Calculated properties

r²SCAN+SOC + Boltzmann transport with a constant relaxation time run on Pd2Be [I4/mmm], r2SCAN structure (remark: the same calculation in r2SCAN missed its lab check on Hall coefficients for a constant mean free path; a component's sign depends on the scattering that is assumed) finished: low-field Hall coefficient R0 for H ∥ a at T = 295 K = -0.723 ×10⁻¹⁰ m³/C, ordinary Hall coefficient R0 in the low-field limit (T = 295 K, H ∥ c, negative for electrons) = -0.099 ×10⁻¹⁰ m³/C, directional mean of the ordinary Hall coefficient for ωcτ ≪ 1 at 295 K (RH < 0 for electrons) = -0.515 ×10⁻¹⁰ m³/C
DLPNO-CCSD(T)/CBS//B3LYP-D4 plus ωB97M-V/SMD solvation with no outer waters and a literature proton hydration energy run on reaction C₃H₈NO₂S⁺(aq) ⇌ C₃H₇NO₂S(aq) + H⁺(aq), ligand, in any protonation state: L-cysteinate (remark: the same calculation in ωB97M-V/SMD missed its lab check; the method's mean absolute error on like measurements is 3.2 log units) finished: acid ionization constant (pK_a) at 25 °C = 1.5
transition-state theory on rev-vdW-DF2//r²SCAN+rVV10 run on clean Mo(110) surface, HfCl4 adsorbed on a full inhibitor layer of aniline (bound by aniline → C6H6N* + ½ H2; 2.6 per nm²), less one molecule per cell,, cell footprint 1.54 nm², gas pressure set to 10 Pa (remark: not checked against measurements; with estimated vibrations) finished: log10 of the fractional coverage of physisorbed or chemisorbed intact molecules in equilibrium with the gas at 250 °C, not counting reactions = 0.0
transition-state theory on optB88-vdW//r²SCAN+rVV10 run on amorphous TiO₂ with 4.1 OH per 100 Å² of surface, reaction O-H* + Ru(tmm)(CO)3 → O-Ru(CO)3(tmm·H)* (Ru(tmm)(CO)3 = tricarbonyl(trimethylenemethane)ruthenium) at a full inhibitor layer of (dimethylamino)trimethylsilane (bound by SiMe3(NMe2) + H* → SiC3H9* + C2H7N; 3.4 per nm²), less one molecule per cell,, cell footprint 1.46 nm², gas pressure set to 10 Pa (remark: not checked against measurements; one patch of a glass that a learned potential made; the product can fall back, so it assumes a further step that takes 1 s; with estimated vibrations) finished: log10 of the site-normalised net rate (s⁻¹) at 150 °C, parallel reactions not considered = -2.9, log10 of the site-normalised net rate (s⁻¹) at 250 °C, parallel reactions not considered = -5.0, log10 of the site-normalised net rate (s⁻¹) at 350 °C, parallel reactions not considered = -6.4